First-principles data

With scattering in proportion to the density of states in r2SCAN with spin-orbit coupling, we obtain for CdGa4Sb4S (R3m, No. 160) (temperature: 900) a S (undoped, T = 900 K, τ⁻¹ ∝ DOS) of -109 μV K⁻¹.

Calculations on Sr4Zn3Ge (Pmm2, No. 25) with r²SCAN yield a formation energy from the elements of -0.34 eV/atom.

Calculations on Li2PdH2 (I4/mmm) with phonons alone in r2SCAN, at 300 K yield an electron λ_mfp (300 K, r2SCAN, any SOC correction applied) of 38.5 nm and a r2SCAN electron-phonon resistivity at room temperature, SOC-corrected where applicable of 10.73 uOhm cm.

Calculations on kesterite Ag2ZnGeS4 (I-4) with HSE06 with spin-orbit coupling where it matters, at 300 K yield a conduction-band DOS effective mass from HSE06 of 0.20 m0.

Calculations on Ta2CN (P4/mmm) with G0W0 from r2SCAN yield an inelastic lifetime τ of 2 eV electrons in the G0W0 approximation of 8.6 fs, a G0W0 electron inelastic mean free path at 2 eV of 5.6 nm, a G0W0 electron inelastic mean free path at 5 eV of 1.8 nm, an inelastic lifetime τ of 2 eV holes in the G0W0 approximation of 8.6 fs and an inelastic scattering length of holes at 2 eV in the G0W0 approximation of 7.5 nm.

With r²SCAN, we obtain for indium titanate (Pnma, No. 62) an electron density-of-states effective mass of 0.32 m0, a DOS effective mass md* for holes of 15.96 m0, a closest approach in energy of the next band to the lowest conduction band in the vicinity of the CBM of 0.73 eV, a lightest principal electron mass of 0.30 m0, a maximum directional electron effective mass of 0.36 m0 and a magnitude of the exchange splitting of the conduction band edge of 0.00 eV.

With full matrix elements in PBEsol, on HSE06's bands, we obtain for Zn2GeSiAs4 (I-4, No. 82) (carriers: electrons) an electron mobility calculated with full electron–phonon matrix elements of 1800 cm²/(V s).

Calculations on the (01-12) face of ThHf2Co9 (R-3m, No. 166) with r²SCAN yield a surface energy σ of 2.22 J/m².

With G0W0 from r2SCAN, we obtain for cubic cesium silver bismuth chloride a theoretical minimum direct G0W0 band gap without excitonic effects of 4.50 eV.

With r2SCAN+U, we obtain for A-site-ordered perovskite YCu3Cr4O12 a formation energy from the elements of -1.98 eV/atom.

With r2SCAN+rVV10, we obtain for lead bismuth oxybromide (I4mm, No. 107) a net magnetic moment μ of 0.00 μB per atom.

With Boltzmann transport with scattering in proportion to the density of states (r2SCAN's bands fitted to HSE06's, with spin-orbit coupling), we obtain for germanium telluride (Pnma, No. 62) (temperature: 900, bands: hse06, doping: 20) a thermoelectric power for 10²⁰ electrons/cm³ at 900 K assuming a relaxation time inversely proportional to the density of states of -132 μV K⁻¹ and a S (p = 10²⁰ cm⁻³, T = 900 K, τ⁻¹ ∝ DOS) of 142 μV K⁻¹.

With r2SCAN+U, we obtain for the (011) surface of GdY3V4O16 (C222) a VBM depth below vacuum of 7.55 eV.

With PBEsol, with HSE06's band energies, we obtain for Mg2Al2Se4S (P3m1, No. 156) (carriers: holes) a μp along the axis of maximum hole mobility, from full matrix elements of 36 cm²/(V s), a basal-plane hole mobility of 36 cm²/(V s), a c-axis hole mobility (tetragonal, trigonal or hexagonal crystal) of 0.0 cm²/(V s), a weighted hole mobility μ(m*_DOS/me)^(3/2) of 31 cm²/(V s), a momentum relaxation time τm for holes of 12 fs and a magnitude of the Seebeck coefficient at a hole concentration of 10¹⁸ cm⁻³ in that model of 430 μV K⁻¹.

Calculations on Ta2Mo (P4/nmm, No. 129) with the Boltzmann equation for a metal (on r2SCAN's electron-phonon coupling, with PBEsol's spin-orbit correction) yield an electron λ_mfp (300 K, r2SCAN, any SOC correction applied) of 6.3 nm, a r2SCAN electron-phonon resistivity at room temperature, SOC-corrected where applicable of 11.61 uOhm cm, a line resistivity at 8 nm linewidth and 300 K (square cross-section, r2SCAN with any spin-orbit coupling correction) of 17.5 uOhm cm, a r2SCAN Drude scattering time τ of electrons at room temperature, including any SOC correction of 8.3 fs, a ρ_max/ρ_min over crystal directions of 1.72 and a ρel-ph (T = 300 K, lowest-resistivity direction) of 9.99 uOhm cm.

Calculations on ZnInAlSe4 (I-4, No. 82) with ensemble Monte Carlo (on r2SCAN's valleys corrected by HSE06) yield a percentage fall in electron velocity from its maximum on doubling the field of 23 %, a maximum of the electron velocity–field curve of 1.52 10⁷ cm/s, an E-field to attain 90% of max. electron velocity of 34 kV/cm, a Monte Carlo electron mobility along the field of 500 cm²/(V s), a field Ep at the maximum of the electron velocity-field characteristic of 47 kV/cm and an ensemble-averaged electron energy at a field strength of 20 kV/cm of 0.058 eV.